First-principles data

Within r2SCAN on r2SCAN+rVV10 geometries, a surface Ir atom (bonded to O and 9 Ir, and to Cl of the adsorbate; 1.2 Å below the adsorbate-free surface's top heavy atom; one of 3 alike) beside reacted ClF3 (split into Cl (on Ir) and 3 × F (on Ir)) on Ir(111), with a quarter layer of O in fcc hollows (2×2) (coverage 0.98 per nm²) (remark: other products may be lower) is found to have an atoms-in-molecules (AIM) charge on Ir in the ground state of 0.34 e and a Bader atomic charge q(Ir) in the core-hole final state, hole charge counted of 0.17 e. an extra Ir atom in amorphous Mo2C (relaxed from the largest voids, mean over sites) was studied in DFT-r2SCAN (remark: a learned potential made the glass), where its Bader charge of Ir at rest equals -0.79 e, its atomic volume of Ir at its relaxed site from Bader analysis equals 17.8 Å3, its local moment on the Ir atom at its resting site equals 0.0 μB and its minimum interatomic distance to Ir at its resting site equals 2.12 Å. Within r2SCAN+rVV10, single Ir atom on freestanding 1H-WS$_2$ monolayer with an S divacancy formed by removing the top and bottom S atoms of one column (at its adsorption site) is found to have a Bader partial charge of iridium of -0.40 e, an atomic moment of iridium by Hirshfeld analysis of 0.79 μB, a N↑ − N↓ of 1 μB and a minimum Ir–W separation of 2.54 Å. Within r2SCAN+rVV10, Ir adatom on free-standing DV-graphene (at its adsorption site) is found to have a Bader partial charge of iridium of 0.68 e, an atomic moment of iridium by Hirshfeld analysis of 0.49 μB, a N↑ − N↓ of 1 μB and a minimum Ir–C separation of 1.99 Å.